Simulation summary

compound, symmetry, system, functional, remark, result
2H-Si₀.₅Ge₀.₅, -, at 2 GPa, HSE06, -, change in volume -2.208 %
YIn₂Sc₃N₆, P2/m, -, LDA, doubtful, hole mass (harmonic mean over directions) 0.639 m_e
ordered Cs₂Se₀.₅Te₀.₅, P4/mmm, -, r2SCAN, -, volume 55 Å³/atom
Ca₂SCl₂, P3̄m1, -, AFQMC, -, cohesive energy 4.495 eV/atom